4H-SiC, molybdenum replacing silicon, 4H polytype, charge +1, spin 1/2, on the quasi-cubic site of Si, about Cs symmetry, nucleus: C with 3 Si at 1.88 to 1.92 Å and 1 Mo at 1.97 Å, 1.97 Å from the atom with the most spin; HSE; isotropic ¹³C hyperfine coupling constant -13.5 MHz; anisotropic ¹³C HFC A_aniso (A∥ = A_iso + 2A_aniso) 1.41 MHz; atomic spin population (Voronoi partitioning) 0.008 electrons; N_s↑ − N_s↓ in the atom's PAW sphere -0.002 electrons; site-projected net spin of p character (PAW sphere) -0.011 electrons
InP (space group F4̄3m), ordered Te-for-P substitution (1 per 8 P sites), neutral In8P7Te cell of symmetry F-43m, in tension along [111], other stresses relaxed; r²SCAN; energy relative to the unstrained structure at 15% tensile strain 126.4 meV per atom; energy relative to the unstrained structure at 16.7% tensile strain 153.3 meV per atom; energy relative to the unstrained structure at 17.5% tensile strain 165.4 meV per atom; energy relative to the unstrained structure at 18.8% tensile strain 184.7 meV per atom; energy relative to the unstrained structure at 20% tensile strain 202.7 meV per atom
gaseous SnH2(OMe)2, name: dihydridodimethoxotin; binary-encounter-Bethe (BEB) theory on G0W0 levels//ωB97X-D3(BJ) (remark: not checked against measurements); rate coefficient for ionization by electron impact (Maxwell–Boltzmann distribution, k_BT_e = 2 eV) 2.7e-16 m³/s; rate coefficient for ionization by electron impact (Maxwell–Boltzmann distribution, k_BT_e = 3 eV) 2.5e-15 m³/s; rate coefficient for ionization by electron impact (Maxwell–Boltzmann distribution, k_BT_e = 5 eV) 1.7e-14 m³/s; rate coefficient for ionization by electron impact (Maxwell–Boltzmann distribution, k_BT_e = 10 eV) 9.5e-14 m³/s
quartz (SiO₂) (space group P3₂21), complex formed by gallium replacing silicon and lithium in an interstitial position, in its lowest form at each charge; DD-r2SCAN (remark: the supercell may bias an open shell's anisotropy; not checked against measurements); ∂E^f/∂ε_biax, (001) plane, tensile ε > 0, q = +1, E_F = VBM -65 meV/%; strain sensitivity of the defect formation energy under [100] uniaxial tensile stress, signed minimum over orientations (q = +1, Fermi level at VBM) -42 meV/%; maximum strain derivative of the defect formation energy over orientations, uniaxial tension along [100], charge state +1, Fermi level at the VBM -5 meV/%
H/Ru(0001) (1 ML, fcc hollow), N atom (bonded to 2 C and Si; N-C 1.48 Å, N-Si 1.77 Å) of intact adsorbed SiH2(NEt2)2, coverage 0.63 per nm²; r2SCAN ΔSCF on r2SCAN+rVV10 geometries (remark: not checked against measurements; at best metastable, as a reacted form is lower); core-level N 1s binding-energy shift (relative to N bonded to 2 C and Si in gaseous SiH2(NEt2)2, after adding the adsorbate-free surface's work function) -0.45 eV; initial-state part of the N 1s shift (relative to N bonded to 2 C and Si in gaseous SiH2(NEt2)2, after adding the adsorbate-free surface's work function) 2.04 eV; final-state (screening) part of the N 1s shift (relative to N bonded to 2 C and Si in gaseous SiH2(NEt2)2, after adding the adsorbate-free surface's work function) -2.49 eV
C_Si defect near the polar-face SiO₂/4H-SiC interface, 2.3 Å into the amorphous SiO2 from interface 2, the C face, (000-1), of 4H-SiC against SiO2, at a site bonded to 4 O; r²SCAN (remark: one site in one model; includes a wider rearrangement of the stack; involves a charge that breaks a bond of the interface's own; not converged with the cell's size; the same calculation in HSE06 missed its lab check); thermodynamic transition level ε(0/-2) relative to the 4H-SiC valence band maximum 2.19 eV
amorphous In-Ga-Zn oxide (In:Ga:Zn = 1:3:2), O atom (bonded to 1 Ga and 3 Zn; 3.95 Å from the defect) at an O vacancy holding one H (charge +1; as H on metal; the missing O was bonded to 2 Ga and 1 Zn; nearest metals Ga at 1.8 Å, Zn at 2.0 Å, Ga at 2.8 Å, Zn at 3.3 Å and Ga at 3.5 Å); LAK on r2SCAN geometries (remark: such values missed their lab check; a learned potential made the glass; includes a lasting rearrangement of the glass); ¹⁷O quadrupole coupling constant (C_Q) -1.78 MHz
MoOCl₃(ads) → MoOCl₂(ads) + Cl(ads) on Mo(110) at a CH₃ precoverage of 7.1 nm⁻², 1.12 nm² cell; harmonic transition-state theory on optB88-vdW//rev-vdW-DF2 (remark: the same calculation in rev-vdW-DF2 missed its lab check on clean surfaces' barriers; the barrier may be too high, as the path starts above the reactants' lowest state; the saddle has no imaginary mode on a rigid slab; the layer rearranges into a higher form than its reference, and a lower one may exist; an earlier saddle may be higher; may be too fast, as any rise to the separated fragments isn't counted); log10 γ (reaction probability per gas-phase collision with the surface, no blocking by the layer, 300 °C) 0.0